CoSi2 [Fm-3m], Fe migration by the vacancy mechanism, on Co's site, paired with a vacancy of Co, rich limits set by the pure elements or spontaneous vacancies, ignoring other compounds by optB86b-vdW on r2SCAN geometries (remark: the same calculation in r2SCAN missed its lab check; an upper bound; a lower path may be missing; diffusion in real samples may be far faster) -> Co-rich activation energy for diffusion via equilibrium vacancies 4.31 eV, Si-rich activation energy for diffusion via equilibrium vacancies 2.97 eV